Calculated properties

clean (110) facet of Mo, MoO2Cl2 adsorbed on a full inhibitor layer of pyrrole (bound by pyrrole → C4H4N* + ½ H2; 4.6 per nm²), less one molecule per cell,, 1.54 nm² supercell / r2SCAN+rVV10 (remark: the inhibitors move aside, over an unknown barrier) / shortest distance from the molecule's Mo to an inhibitor's N 2.13 Å / shortest distance from the molecule's O to the surface's Mo 2.04 Å / height of the precursor's Mo above the undisturbed layer's top heavy atom -2.3 Å / net Bader charge of the adsorbed molecule -2.00 e